tetragonal Sr4CaO5 (space group I4/m), Cr_Ca defect by r2SCAN with HSE06 band edges (remark: further charges may be stable) → number of unpaired electrons in the +4 charge state 0.00, number of unpaired electrons in the +3 charge state 1, number of unpaired electrons in the +2 charge state 2, number of unpaired electrons in the +1 charge state 3, number of unpaired electrons in the 0 charge state 4
orthorhombic NaRhZrO4 (space group Imma), Al_Zr defect by r2SCAN with HSE06 band edges (remark: further charges may be stable) → number of unpaired electrons in the 0 charge state 1, number of unpaired electrons in the -1 charge state 0.00
monoclinic Mg2Si2AsP3 (space group C2), C_P defect, site 2b at 0 0.72 0.5 by r2SCAN with HSE06 band edges → number of unpaired electrons in the 0 charge state 1, number of unpaired electrons in the -1 charge state 0.00
monoclinic Cu2ZnSiSe2S2 (space group C2), N_Se defect by r2SCAN with HSE06 band edges (remark: further charges may be stable) → number of unpaired electrons in the 0 charge state 1, number of unpaired electrons in the -1 charge state 0.00